Computed values

Calculations on RbAgHfF6 (P312) with DFT-PBEsol (remark: without LO-TO splitting) yield a highest zone-center phonon frequency of 566 cm-1.
Calculations on hexagonal GaLiSi (P6_3/mmc, no. 194) with DFT-HSE06 yield a theoretical band gap of 0.40 eV.